Task: estimate the r2SCAN result for Pt₅SbSe₃ (103̄) (space group Pc, No. 7).
Answer: surface energy σ 0.8 J/m²

Q: What does r2SCAN give for HfZr₅N₆ (space group C2/m, No. 12)?
A: The calculated density is 8.30 g/cc, the ΔE vs. competing phases is 27 meV per atom, the crystal binding energy relative to isolated atoms is 7.23 eV/atom and the total density of states (TDOS) at E_F is 0.31 per eV per atom.

Q: What does HSE06 give for α-VO(SO₄) (temperature: 300) (remark: without scattering by spins)?
A: The phonon thermal conductivity in the direction of highest conductivity at 300 K from HSE06 Boltzmann transport calculations is 6.45 W/(m·K), the HSE06-BTE average κ_lat at 300 K with no isotope scattering is 4.78 W/(m·K), the 300 K lattice thermal conductivity (LTC) along a from the Peierls–Boltzmann equation using HSE06 is 6.45 W/(m·K), the lattice contribution to the thermal conductivity along b at 300 K (Boltzmann transport, HSE06 hybrid functional) is 6.45 W/(m·K) and the κ_L along c at 300 K (HSE06, phonon BTE) is 1.39 W/(m·K).

Task: estimate the r2SCAN result for Nb₆C₅H (101̄) (space group C2/m, No. 12).
Answer: surface energy σ 1.8 J/m²

Task: estimate the r2SCAN result for the (10-12) surface of Ni3Be2Si (space group P-3m1) (no spin).
Answer: surface energy σ 2.0 J/m²

Q: What does r2SCAN give for Zn₂Ga₁₀SiAs₂Te₁₃ (space group P1, No. 1)?
A: The electronic contribution to the dielectric constant from r2SCAN is 8.86.

Task: estimate the r2SCAN, of the electrons alone, at long wavelengths result for LaY₂Ta₃O₁₂ (space group C2/c, No. 15).
Answer: birefringence magnitude 0.109 and optical index n 2.073

Q: What does r2SCAN+U give for Fe₂CrVO₆ (space group R3, No. 146)?
A: The maximum magnetic moment on an individual atom is 3.91 μ_B, the J_s is 0.00 T and the energetic preference for ferromagnetism over the lowest-lying alternative ordering is -126 meV per magnetic atom.